DFT results

According to hybrid DFT (HSE06), the Ba(Hf)–Li(i) pair in monoclinic hafnium(IV) oxide in No. 14 (remark: the host may rearrange around Ba_Hf–Li_i(+1); the host may rearrange around Ba_Hf(0)) has an association energy ((Ba(Hf)–Li(i))^+ formed from Ba(Hf)^0 + Li(i)^+, > 0 is attractive) of 0.35 eV.